Computed values

compound; space group; case; method; remark; result
pristine p(2×2)-reconstructed Ge(100) with buckled dimers; -; C atom (bonded to 2 H, C and S) of intact adsorbed BuSH, adsorption density 0.78 nm⁻²; r2SCAN+rVV10; -; "interatomic distance between bonded C and H atoms 1.09 Å; bond distance R(C–C) 1.52 Å; interatomic distance between bonded C and S atoms 1.82 Å; perpendicular height above the outermost heavy atom of the adsorbate-free substrate 1.6 Å"
H interstitial near the interface between Al2O3 and As-terminated GaAs(001); -; 7.3 Å into the GaAs from interface 2, the lower As-terminated (001) face of GaAs against Al2O3, bonded to 1 As + 1 Ga at charge +1, bonded to 1 Ga at charge -1; HISS; "one site in one model; shallow levels aren't counted; its depth differs with its charge"; "stable charge state at the VBM of GaAs 1 e; charge state with the lowest formation energy for EF at the CBM of GaAs -1 e"
protolytic elimination of HF from InF3 + CH3CH2OH to form In(CH3CH2O)F2 in the gas phase; -; -; collision-limit rate theory on PW6B95-D3(BJ)//ωB97X-D3(BJ); "the same calculation in ωB97M-V missed its lab check on rates; no saddle was found, and the real rate may be far lower; the pair may be trapped as a complex"; "upper-bound log₁₀[k∞(100 °C)/(cm³ molec⁻¹ s⁻¹)] -12.2; upper-bound log₁₀[k∞(200 °C)/(cm³ molec⁻¹ s⁻¹)] -11.7; upper-bound log₁₀[k∞(300 °C)/(cm³ molec⁻¹ s⁻¹)] -11.4; upper-bound log₁₀[k∞(400 °C)/(cm³ molec⁻¹ s⁻¹)] -11.2"
an interstitial O2 molecule in amorphous InGaZnO4 of low density (4.75 g/cm³); -; Fermi level at the conduction band minimum, against O2 gas; r²SCAN; "a learned potential made the glass; not checked against measurements, and a related check on crystals missed; without dispersion"; "standard deviation of the energy of formation at charge 0 across sites neighbouring voids 0.02 eV; standard deviation of the energy of formation at charge -1 across sites neighbouring voids 0.20 eV; standard deviation of the energy of formation at charge -2 across sites neighbouring voids 0.32 eV"
unfunctionalized RuAl(110); -; ordered monolayer of the phosphonic acid C10H6F17O3P (R-PO(OH)2 → RPO3H* + ½ H2, R = 1H,1H,2H,2H-perfluorodecyl), molecules packed at 2.28 per nm², 2 to a cell; rev-vdW-DF2; "not checked against measurements; r2SCAN+rVV10's magnetism here may be an artefact"; "reaction energy per molecule relative to the uncoated surface and gas-phase molecules (negative = favorable) -2.37 eV; reaction energy per unit area relative to the uncoated surface and gas-phase molecules (negative = favorable) -5.4 eV/nm²; work function of the unfunctionalized surface 4.94 eV"
surface reaction CHC(O)CCO_ads → CHC(C)O_ads + CO_ads over Ir(100); -; -; harmonic transition-state theory on RPBE//rev-vdW-DF2; -; "200 °C forward rate constant, log10(k/s⁻¹) 9.1; 300 °C forward rate constant, log10(k/s⁻¹) 9.8; 400 °C forward rate constant, log10(k/s⁻¹) 10.4; log10 of the site-normalized backward rate constant in s⁻¹ at unit coverages, 300 °C 0.7"
a-GaZnO (Ga:Zn = 5:1); -; "Ga atom (bonded to 4 O; 3.87 Å from the defect) at an O vacancy with one H 2.1 Å away (charge -1; as H on metal; the missing O was bonded to 3 Ga; the metals nearest to the vacant site are Ga at 1.5 Å, Ga at 1.6 Å, Ga at 2.1 Å, Ga at 3.2 Å and Zn at 3.3 Å)"; HSE06 on r2SCAN geometries; "such values missed their lab check; a learned potential made the glass; metals trap two of the electrons"; nuclear quadrupole coupling constant C_Q of ⁷¹Ga 21.6 MHz
a shorted capacitor of wurtzite Al0.86Sc0.14N (0001) between Co(0001) electrodes; -; 8 cation planes thick, ordered alloy with zigzag chains of the rarer cation, hcp Co strained to fit the film, abrupt single-domain model; r2SCAN+rVV10; not checked against measurements; mean bulk cation–anion polar displacement along the out-of-plane direction 0.56 Å
hexagonal titanium; #194; Sn substituting for Ti at the unstable stacking fault for 1/3[-12-10] slip on (10-10); RPBE on r2SCAN geometries; not checked against measurements; "E_seg at the site nearest the fault plane, negative for binding -0.026 eV; segregation energy at the lowest-energy site near the fault (negative = bound) -0.242 eV"
gaseous S(NHMe)(NEtMe)⁺; -; doublet, cation of: (ethylmethylamido)(methylamido)sulfur; ωB97X-D3(BJ); -; "min. S-N distance (centre to ligand) 1.616 Å; maximum centre-to-ligand S–N distance 1.647 Å; angle N-S-N 105 degrees"
Si_Hf + V_O complex at the (100)-plane 180° domain wall in Pca2₁ orthorhombic Hf0.5Zr0.5O2; -; wall reversing the tetragonal pattern but preserving polar-layer alignment, cations ordered in alternating c planes, one defect pair per 51 Å² of wall, overall charge 0, nonpolar parent-cell positions (0, 0, 0) and (0.25, -0.25, 0.25), oxygen site with 3-fold coordination; LDA on r2SCAN+rVV10 geometries; "not checked against measurements; the defect partly reverses its neighbours"; absolute value of the defect energy difference between the two domains 0.023 eV
amorphous 5:1:6 indium-gallium-zinc oxide; -; "O atom (bonded to 2 In and 2 Zn; 3.06 Å from the defect) at interstitial H (charge -1; as a hydroxyl; nearest metals Zn at 2.3 Å, Zn at 2.6 Å, In at 2.7 Å, In at 2.9 Å and In at 2.9 Å)"; HSE06 on r2SCAN geometries; "such values missed their lab check; a learned potential made the glass; it may ionize in a larger cell; metals trap two of the electrons, and in HSE06 such forms are almost never as stable as charge +1; includes a lasting rearrangement of the glass"; ¹⁷O quadrupolar coupling constant C_Q 4.54 MHz
Cp2Ru + NH3 thermal ALD of Ru on an Ru(10-11) substrate; -; doses: 10 Pa for 2 s then 100 Pa for 10 s, with 5 s purges; a mean-field microkinetic model on r2SCAN+rVV10//rev-vdW-DF2 (worse than guessing on published processes); "this model missed its lab check; the model has no sink for the precursor's carbon, so any that stays limits growth; self-limited growth, with solid C favoured"; net Ru GPC at 400 °C 0.74 atoms/nm²
MgZn7Se8; F-43m; Cu on Mg's site, an ordered alloy; HSE; this method missed its lab check on levels; photoluminescence linewidth at 300 K for recombination of a conduction-band electron with the defect in charge state 0 0.25 eV
diffusion of the N vacancy along the Σ5 (310)[001] symmetric tilt grain boundary in rock-salt TiN; -; -; r²SCAN; not checked against measurements; point-defect segregation energy from bulk TiN (negative if exothermic) -0.36 eV
a-InGaO (In:Ga = 1:2); -; "O atom (bonded to 3 In and 1 Ga; 3.56 Å from the defect) at interstitial H (charge -1; as H on metal; nearest metals Ga at 1.7 Å, In at 2.1 Å, Ga at 2.5 Å, Ga at 3.1 Å and Ga at 3.4 Å)"; r²SCAN; "such values missed their lab check; a learned potential made the glass; usually not the lowest form at this charge"; "¹⁷O quadrupolar coupling constant C_Q -2.26 MHz; asymmetry ηQ of the quadrupole coupling tensor 0.65"
a-InZnO (In:Zn = 2:1); -; Zn atom (bonded to 4 O at 1.87 to 2.14 Å), pristine structure from quench run 3; r2SCAN with semicore states; "such values missed their lab check; a learned potential made the glass"; ⁶⁷Zn NMR quadrupolar coupling parameter C_Q 28.1 MHz
dissociation of adsorbed C2H2 into adsorbed CHC and H on Al/Rh-terminated RhAl(110) with 15.8 preadsorbed Al atoms per nm²; -; 1.01 nm² of surface per periodic cell; r2SCAN+rVV10//rev-vdW-DF2; "the same calculation in rev-vdW-DF2 missed its lab check on clean surfaces' barriers; the surface itself rearranges; an adsorbed state may be short-lived"; reverse barrier height, Eb,rev, from products at infinite separation on the surface 0.61 eV
2H-MoS2 (P63/mmc) with Br on 1.56% of the S sites (5.8×10²⁰ cm⁻³); -; bulk layered crystal, periodic array of neutral dopants, at the undoped r2SCAN+rVV10 lattice, site symmetry m, no spin-orbit coupling; LAK on r2SCAN+rVV10 geometries; "not checked against measurements; another form is close in energy, and other methods may prefer it; one dopant per cell can't show mixed charge states"; ratio of free-carrier concentration in the host bands to dopant concentration 0.00
hexagonal vanadium disilicide; #180; C40, [01-10](0001) shear, all other σij = 0; r²SCAN; this method missed its lab check; "theoretical strength in shear τth (first local maximum of the Cauchy stress) 24.6 GPa; theoretical strength as a fraction of the shear modulus (τth/μ) 0.168"
hexagonal Ti2AlC; #194; Ar diffusing interstitially, pathway passes through substitutional Ar on the Al site, with the Al atom kicked out; PBEsol on rescaled r2SCAN geometries; "not checked against measurements; one hop wasn't confirmed by a DFT saddle, so a barrier may be higher; a lower path may have been missed"; "migration energy for three-dimensional diffusion excluding zero-point energy 5.75 eV; 3D diffusion barrier with r2SCAN zero-point correction 5.75 eV"
Si dangling bond back-bonded to three Si atoms near the HfSiO4/Si(001) interface; -; 0.6 Å into the Si from interface 1, the upper (001) face of Si against HfSiO4, total charge +1, reaction: Si-H + H in a bond of the channel → bare Si + H2; HSE; "one path at one site in one model; the H2 is bound to the site; the reactants have a lower arrangement; this method missed its lab check"; "forward energy barrier 0.78 eV; ΔE = E_final − E_initial 0.28 eV"
a-GaZnO (Ga:Zn = 1:2); -; O atom (bonded to 2 Ga and 2 Zn at 1.87 to 2.10 Å), pristine structure from quench run 7; r2SCAN with semicore states; "such values missed their lab check; a learned potential made the glass"; ¹⁷O quadrupolar coupling constant C_Q -2.70 MHz
isolated Fe adatom on fully H-terminated diamond(111), one H per top C atom; -; -; r2SCAN+rVV10; -; "shortest distance to an H atom at the most stable adsorption site 2.39 Å; zad − z_top(clean) at the lowest-energy site 1.94 Å; Bader charge at the most stable site 0.04 e; adatom local spin magnetic moment, magnitude, by Hirshfeld analysis at the energetically most favorable site 3.89 μ_B"
amorphous In-Ga-Zn oxide (In:Ga:Zn = 3:1:1); -; O atom (bonded to 3 In and 1 Ga at 1.98 to 2.47 Å), defect-free, quenched sample 7; r2SCAN with semicore states; "such values missed their lab check; a learned potential made the glass; the sign means little, as η is near 1"; ¹⁷O quadrupolar coupling constant C_Q 2.06 MHz
monoclinic BiSbTe3; #10; La on the Sb site (La_Sb), ordered alloy, chemical potentials referenced to the elemental phases; r2SCAN+rVV10 with HSE06 band edges; "an unsure finite-size correction; not checked against measurements"; "defect formation energy with EF halfway between the VBM and CBM -3.75 eV; favoured charge state with the Fermi energy at the middle of the band gap 0.00 e"
monoclinic HfO2; P21/c; C on O's site next to Si on Hf's site, on the O site with 3 Hf neighbours at a mean 2.08 Å, net spin 1 μB at charge +3 and 0 μB at charge +2; HSE; "it has rearranged away from the named sites; such energies were too low in their lab check"; "vertical PL energy, conduction band electron captured by the defect at q = +3 1.67 eV; vertical optical ionization energy, electron to the conduction band, initial charge state +2 4.52 eV"
GaSb (space group F-43m) doped with 2.7×10²⁰ cm⁻³ Ge occupying 1.56% of the Ga sublattice; -; periodically arranged neutral impurities, cell dimensions from r2SCAN+rVV10 for the undoped crystal, no spin-orbit interaction; r²SCAN; "the same calculation in HSE06 missed its lab check; the sampled k-points may miss some valleys"; "absorption-edge upshift ΔE (undoped host + jellium, same electron concentration n) 0.454 eV; optical effective mass of the undoped host with the same number of electrons added in a jellium background 0.152 m_e; bare plasma energy of the jellium-doped host at the same electron density 1.58 eV"
surface-hydroxylated bixbyite Y2O3(111) (3.1 × 10¹⁴ bridging OH/cm²) after HCl uptake of 3.1 × 10¹⁴ cm⁻²; -; simulation cell with a 1.94 nm² cross-section parallel to the surface; HSE06//r2SCAN+rVV10; a rebuilt layer, which a real surface needn't reach; "vacuum-referenced VBM of the slab's upper half -6.80 eV; LUMO energy of the top half of the slab with respect to the vacuum level -1.57 eV"
orthorhombic MgZnO2; #26; Rh on the Mg site (Rh_Mg), ordered alloy; r²SCAN; -; "r_min(Rh–O), charge state q = +3 1.86 Å; displacement of Rh from the lattice site in charge state +3 0.37 Å; r_min(Rh–O), charge state q = +2 1.93 Å; displacement of Rh from the lattice site in charge state +2 0.39 Å; r_min(Rh–O), charge state q = 0 2.14 Å; displacement of Rh from the lattice site in charge state 0 0.06 Å"
a-InZnO (In:Zn = 1:5); -; "Zn atom (neighbours O at 1.87, 1.93 and 2.15 Å; H at 1.76 Å; nearest metal Zn at 2.58 Å; 1.76 Å from the defect) at an O vacancy holding one H (charge -1; as H on metal; the missing O was bonded to 4 Zn; nearest metals Zn at 1.9 Å, Zn at 1.9 Å, Zn at 2.0 Å, Zn at 2.5 Å and In at 3.0 Å)"; HSE06 on r2SCAN geometries; "such values missed their lab check; a learned potential made the glass; it may ionize in a larger cell; metals trap two of the electrons, and in HSE06 such forms are almost never as stable as charge +1"; "⁶⁷Zn NMR quadrupolar coupling parameter C_Q -28.3 MHz; asymmetry ηQ of the quadrupole coupling tensor 0.76"
gaseous VCl3(NEt2); -; name: trichloro(diethylamido)vanadium; binary-encounter-Bethe (BEB) theory on G0W0 levels//ωB97X-D3(BJ); not checked against measurements; "total cross section for ionization by electron impact at 70 eV 27.5 Å²; total cross section for ionization by electron impact at 100 eV 26.7 Å²; total cross section for ionization by electron impact at 200 eV 21.1 Å²; total cross section for ionization by electron impact at 500 eV 12.4 Å²; total cross section for ionization by electron impact at 1000 eV 7.50 Å²"